First-principles data

1. cubic Bi2O3 (Fd-3m), under biaxial strain of +0.5% in the (111) plane: r2SCAN+D3(BJ) unit-cell parameter a 11.21 Å, density 8.790 g/cm³, mean nearest-neighbour (NN) spacing 2.116 Å, minimum first-shell coordination distance d_min of O 2.116 Å, maximum distance from O to its first-shell neighbors 2.117 Å, perpendicular strain ε_⊥ along the (111) normal -0.324 % [experiment: unstrained Bi2O3 (α (bismite), P21/c): density = 9.371 g/cm³ (298 K, X-ray density)]